Computed values

compound	space group	system	method	result
O8 Si2 Sn1 Zr1	P2/c, #13	2 + 2 superlattice	rigid-ion Morse (force field)	bulk modulus B0 228 GPa
Nb₂Co₄AlGa intermetallic	P4/mmm, #123	1 + 1 superlattice	r2SCAN+SOC	computed electronic band gap 0.00 eV
Fe6SiGe	P-4m2	2 + 2 superlattice	DFT-LDA	cell volume per atom 10.8 A^3/atom
ThSi2-type YSi₂	-	-	PET-OMat-S (machine-learned potential)	E_f -0.55 eV per atom